- gaseous NiBr(NH2), name: amidobromonickel: binary-encounter-Bethe (BEB) theory on G0W0 levels//ωB97X-D3(BJ) (remark: not checked against measurements) total electron-impact ionization cross section at 10 eV 0.00958 Å², total electron-impact ionization cross section at 12 eV 0.686 Å², total electron-impact ionization cross section at 15 eV 2.08 Å², total electron-impact ionization cross section at 20 eV 4.20 Å², total electron-impact ionization cross section at 30 eV 7.07 Å², total electron-impact ionization cross section at 50 eV 9.53 Å²
- reaction Mo((CH3)3CN)2(N(CH3)2)2* → Mo(CH3C(CH2)(CH3)N)((CH3)3CN)(N(CH3)2)2* + H* on Si-terminated tetragonal MoSi2(112) precovered with 4.8 Cl per nm², surface cell area 1.65 nm²: optB88-vdW//rev-vdW-DF2 (remark: the same calculation in rev-vdW-DF2 missed its lab check on clean surfaces' barriers; the surface itself rearranges; the layer rearranges into a higher form than its reference, and a lower one may exist; it binds differently on the clean surface) energy of the transition state less that on the clean surface, both relative to the gas 1.43 eV
- Ta2N (tantalum heminitride) [P-31m, No. 162], Ga_Ta defect, element-rich limits at μ_i = μ_i(pure element) or where a vacancy formation energy reaches zero, other compounds neglected: r²SCAN (remark: not checked against measurements) solution energy (Ta-rich, Ga from bulk Ga) 2.51 eV, solution energy (N-rich, Ga from bulk Ga) 0.97 eV
- solution-phase reaction H2O2 + SiF2(OH)(GeH3) → H2O + SiF2(OH)(OGeH3) (solvent: water), in pure water, 1 M undissociated molecules, continuum solvation only: DLPNO-CCSD(T)/CBS//B3LYP-D4 plus ωB97M-V/SMD solvation (remark: checked against only a few measurements) Gibbs energy of reaction at 25 °C -481.4 kJ/mol